Calculated properties

[Stillinger-Weber (force field)] Cd3HgS3Se (Pm), +3% uniaxial strain along [001], other dimensions held: strain energy = 7.483 meV atom⁻¹, axial stress under uniaxial loading (tensile positive) = 3.058 GPa
[PET-OMAD-S (machine-learned potential)] Ti2TaNbRu4 (P4/mmm), -2% uniaxial strain along [110]: strain energy = 3.618 meV atom⁻¹, axial stress under uniaxial loading (tensile positive) = -4.093 GPa
[DFT-PBEsol] TiTa6 (R-3), +1.5% biaxial strain in the (0001) plane (remark: doubtful): strain energy = 5.347 meV atom⁻¹
[Stillinger-Weber (force field)] HgZn4Se4Te (Imm2), -2.4% biaxial strain in the (001) plane: strain energy = 9.430 meV atom⁻¹, average in-plane stress (tensile positive) = -2.528 GPa